r2SCAN gives orthorhombic Ni2LaGeH (Cmcm) a bulk modulus B of 121 GPa.

r2SCAN gives SnGe2O6 (P42/mnm) a ρ_calc of 6.51 g/cm3 and an atomisation energy per atom of 4.92 eV atom⁻¹.

r2SCAN gives Ruddlesden–Popper Zr2Sr3O7 (Cmc21) a magnetic moment per atom of 0.0 μB/atom.

HSE06 gives orthorhombic CaB2C6 (Amm2) a theoretical band gap Eg of 0.9 eV.

r2SCAN predicts that tetragonal YLiF4 (I41/a) has a magnetic moment per atom of 0.0 μB/atom.

HSE06 predicts that triclinic Bi2LiCl7 (P-1) has a theoretical Eg (direct) of 4.46 eV.

r2SCAN predicts that the orthorhombic LiRb2AsO4 (010) surface (Cmc21) has an ionisation energy of 4.4 eV.

r2SCAN gives the tetragonal Pb8Te (301) surface (I4/mmm) a surface formation energy of 0.3 J m⁻².

r2SCAN+rVV10 gives PbS (Cmcm) a ρ_calc of 7.68 g/cm3, an energy relative to competing phases of 21 meV atom⁻¹ and an atomisation energy per atom of 3.72 eV atom⁻¹. Experiment gives PbS (Fm-3m) a density of 7.5 g/cm³ (300 K). Experiment gives PbS (NaCl type, Fm-3m) a cohesive energy of 135.9 kcal/mol, or 2.947 eV per atom.

HSE06 predicts that rhombohedral GaIn3O6 (R-3) has a theoretical band gap Eg of 3.0 eV.

r2SCAN predicts that monoclinic Zr2Y3N4 (C2/m) has a ΔEf of -1.7 eV atom⁻¹.

r2SCAN gives monoclinic FeCa2N2 (C2/m) a V/N of 16 Å^3/atom.

r2SCAN predicts that the (100) surface of GaPSe2S2 (P21/c) has an ionisation energy of 5.9 eV.

r2SCAN gives cubic ZnRu2W (Fm-3m) a modulus of rigidity of 128 GPa and an E-modulus of 334 GPa.

HSE06 predicts that pyrochlore V2Lu2O7 has a ΔEf of -3.1 eV atom⁻¹.

the RPA on formation and cohesion (on r2SCAN's orbitals) gives CuBSeS (Cc) a RPA formation energy of -0.38 eV atom⁻¹ and a cohesive energy in the random-phase approximation of 3.86 eV atom⁻¹.

the RPA on the bulk modulus (on r2SCAN's orbitals) gives BaPt5Ge2 (Immm) a bulk modulus K calculated within the RPA of 149 GPa.

HSE06 gives monoclinic LiH3As2O7 (C2/m) a theoretical Eg (direct) of 5.84 eV.

r2SCAN predicts that tetragonal RhMn2 (I4/mmm) has a bulk modulus B of 133 GPa.

r2SCAN gives Nb2FeB2 (P4/mbm) a ρ_calc of 7.65 g/cm3, an energy relative to competing phases of 19 meV atom⁻¹, an atomisation energy per atom of 6.64 eV atom⁻¹ and a N(EF) of 0.32 per eV per atom.

r2SCAN gives NdFe6Ga6 (Immm) (remark: 4f moments left out) a magnetic moment per atom of 1.0 μB/atom.

r2SCAN+rVV10 predicts that orthorhombic SnFeAg2Se4 (Pmn21) has a theoretical band gap Eg of 0.2 eV.

r2SCAN predicts that Sc3In3Ga2TaO14 (P321) (no spin) has a V/N of 13 Å^3/atom.

r2SCAN predicts that NaAg4F5 (I4/m) has a ΔEf of -1.5 eV atom⁻¹.